First-principles data

Task: estimate the DFT (r2SCAN) result for an H atom (neighbours Zn at 1.66 Å (which has 3 O), Zn at 1.67 Å (3 O); nearest O at 2.71 and 2.74 Å) at an O vacancy holding one H (charge +1; as H on metal; the missing O was bonded to 4 Zn; nearest metals Zn at 1.9 Å, Zn at 2.0 Å, Zn at 2.0 Å, Zn at 2.4 Å and Zn at 3.1 Å) in amorphous GaZnO_x (Ga/Zn = 1/5) (remark: such values missed their lab check, which had only other elements; a learned potential made the glass).
Answer: NQCC C_Q for ²H 0.057 MHz and ηQ 0.55

Q: What does spin-polarized r2SCAN+rVV10 on geometries relaxed without spin give for an orthorhombic (Pca2_1) Hf0.5Zr0.5O2(001) ferroelectric capacitor with Ti-terminated TiN(111) electrodes at zero bias (8 cation planes thick, ordered alloy, rock-salt TiN strained to fit the film, abrupt single-domain model, polarization counted from cubic fluorite, polarized from bottom to top, with one added O atom between cation planes 7 and 8 from the bottom, one per 79 Å², neutral cell) (remark: not checked against measurements; the added atom left the layer that it was put in; the film became distorted at an interface)?
A: The raw formation energy of an added O atom with respect to O2 at 0 K is -4.93 eV.

Task: estimate the binary-encounter-Bethe (BEB) theory on G0W0 levels//ωB97X-D3(BJ) result for gaseous SnHI (name: hydridoiodotin) (remark: this method missed its lab check).
Answer: total electron ionization (EI) cross-section maximum 11.2 Å²

Task: estimate the RPBE//rev-vdW-DF2 result for SiH2Cl on C6H6-precovered (1.8 nm⁻²) Si-terminated tetragonal MoSi2(112) (surface cell area 1.65 nm²) (remark: the same calculation in rev-vdW-DF2 missed its lab check on clean surfaces).
Answer: formation energy relative to SiH4(g), HCl(g) and H2(g) -0.85 eV

Q: What does rev-vdW-DF2//r2SCAN+rVV10 give for the etch step (*O)Si(CH3)3 + HF(g) + NH3(g) → *OH + NH3(g) + SiF(CH3)3(g) (HF breaking the last Si-O back bond, with NH3 as the proton's relay) on trimethylsilylated α-cristobalite SiO2(101) with 2.4 OSiMe3 and 2.4 OH per nm² (1.63 nm² surface cell) (remark: r2SCAN+rVV10 missed its lab check on barriers)?
A: The reaction barrier with respect to the adsorbed reactant is 1.16 eV, the ΔETS (relative to the separated reactants) is -0.32 eV, the reverse activation energy from the adsorbed products is 1.21 eV and the maximum energy climb along the path through desorption, from any state to a later one is 1.16 eV.

Q: What does r2SCAN-D4/SMD//B3LYP-D4 give for the cleavage of the In–O bond by H3PO4 in water for the In(OH)F(H2O)-OIn(OH)2(H2O) cluster model of In2O3 (3 additional explicit water molecules, 1 M etchant, pathway in which the metal first binds the incoming group) (remark: this method missed its lab check; the change with temperature is unreliable; the metal has fewer neighbors than in many solids, so may react far more easily than its film; the metal may hold too few waters; ωB97M-V's barriers on metals are below measured ones; forms with a further bridge, which can be much lower, were left out)?
A: The log10 of the pseudo-first-order Eyring rate constant per bond in s⁻¹ at 80 °C and 1 mol/L etchant is 6.0 and the log10 of the pseudo-first-order Eyring rate constant per bond in s⁻¹ at 160 °C and 1 mol/L etchant is 7.1.

Q: What does r2SCAN on r2SCAN+rVV10 geometries give for reacted SiH4 (split into SiH (on Ta) and 3 × H (on Ta)) on bare Ta(110) (coverage 0.81 per nm²) (remark: other products may be lower)?
A: The adsorbate-modified work function is 4.81 eV.

Q: What does hybrid DFT (HSE06) give for a titanium substitutional on yttrium in C-type Y2O3 (Y site with O coordination number 6 and average bond distance 2.28 Å, supercell moment 0 μB for charge +1, 1 μB for charge 0) (remark: the host also self-traps holes; such barriers missed their lab check, and real ones can be far lower)?
A: The classical hole capture barrier at charge 0 from the configuration coordinate diagram is 1.24 eV and the Eb (Marcus), hole capture, q = 0 is 1.14 eV.